Computed values

- gas-phase EI fragmentation pathway CrO2H2 + e⁻ → CrO2H + H⁺ + 2e⁻: CCSD(T)//ωB97X-D3(BJ) (remark: not checked against measurements; some of this molecule's thresholds have a large triples correction) E_th (thermochemical, 0 K) 16.02 eV